{"compound": "Cu3Sn", "space_group": "Pmmn", "system": "cleavage along the (001) plane, D0ₐ-type (b < c < a), symmetric Sn termination, cut across a 1.51 Å interplanar gap", "method": "r2SCAN", "bonds cut per unit area of the cleavage plane [per nm²]": 51.2, "constrained (uniaxial-strain) modulus M normal to the plane [GPa]": 154}
{"compound": "AuSn", "space_group": "P6_3/mmc", "system": "cleavage along the (0001) plane, NiAs-type lattice, fracture surfaces ending in Sn and Au respectively, their top layers 1.40 Å apart in the bulk", "method": "r2SCAN", "bonds cut per unit area of the cleavage plane [per nm²]": 24.3, "constrained (uniaxial-strain) modulus M normal to the plane [GPa]": 151}
{"compound": "Cu3Au", "space_group": "Pm-3m", "system": "cleavage along the (100) plane, L1₂ structure, asymmetric cut across a 1.87 Å interlayer gap, only Cu outermost on one side, Cu and Au on the other", "method": "r2SCAN", "bonds cut per unit area of the cleavage plane [per nm²]": 57.4, "constrained (uniaxial-strain) modulus M normal to the plane [GPa]": 207}
{"compound": "cadmium(II) selenide", "space_group": "F-43m", "system": "cleavage along the (110) plane, both surfaces Cd–Se terminated, initial interplanar distance 2.17 Å at the cleavage plane", "method": "r2SCAN", "bonds cut per unit area of the cleavage plane [per nm²]": 7.5, "constrained (uniaxial-strain) modulus M normal to the plane [GPa]": 77}